Compound  Case  Method  Remark  Quadrupole coupling C_Q of ¹¹⁵In [MHz]
reduced-density amorphous InGaZnO4 (ρ = 5.53 g cm⁻³)  In atom (bonded to 5 O at 2.05 to 2.22 Å), defect-free, quenched sample 3  LAK on r²SCAN geometries  such values missed their lab check, which had only other elements; a learned potential made the glass  148